First-principles data

Within GGA-PBEsol, Ba2HfZrF12 (C222, No. 21) (+1% isotropic strain within the (100) plane) is found to have an atomic volume of 14.9 Å³/atom.
MnIn12 (Im-3, No. 204) was studied in SevenNet-l3i5 (machine-learned potential) (remark: without LO-TO splitting), where its maximum zone-center phonon frequency (no LO-TO splitting) equals 89 cm⁻¹.